Simulation summary

SrMgPdSi₂ in #119 / DFT-r2SCAN / abs(CQ) for Mg: 1.64 MHz / highest NQR transition frequency for Mg: 0.493 MHz / main component Vzz of the EFG tensor at Pd: -1.27 ×10²¹ V/m² / EFG asymmetry parameter η at the Pd site: 0.00 / abs(CQ) for Pd: 20.2 MHz / highest NQR transition frequency for Pd: 6.06 MHz
Sc₂NiSn₆ in #65 / DFT-r2SCAN / abs(CQ) for Ni: 6.03 MHz / highest NQR transition frequency for Ni: 3.04 MHz
Zr₆CuGa₂ in #189 / DFT-r2SCAN / abs(CQ) for Ga: 39.3 MHz / highest NQR transition frequency for Ga: 19.7 MHz
TiS₂ in #166 / r²SCAN+rVV10 / abs(CQ) for S: 2.47 MHz / highest NQR transition frequency for S: 1.24 MHz